{"compound": "Sr2FeNbO6", "space_group": "I4/m", "method": "r2SCAN+U (on a learned potential's structures, which DFT didn't relax again where its forces were small, with any size correction from that potential's own relaxations)", "remark": "here with no correction for the supercell's size", "3D O vacancy migration barrier [eV]": 0.77}
{"compound": "orthorhombic La2CoO4", "space_group": "Cmce", "method": "r2SCAN (on a learned potential's structures, which DFT didn't relax again where its forces were small, with any size correction from that potential's own relaxations)", "remark": "here with no correction for the supercell's size", "3D O vacancy migration barrier [eV]": 1.46}
{"compound": "Y3CuO6", "space_group": "P-1", "method": "r2SCAN+U (on a learned potential's structures, which DFT didn't relax again where its forces were small, with any size correction from that potential's own relaxations)", "remark": "here with no correction for the supercell's size", "3D O vacancy migration barrier [eV]": 1.59}
{"compound": "SrW4O12", "space_group": "Im-3m", "system": "ion: O, by: vacancy, directions: 3", "method": "PBEsol (on a learned potential's structures, which DFT didn't relax again where its forces were small, with any size correction from that potential's own relaxations)", "3D O vacancy migration barrier [eV]": 0.73}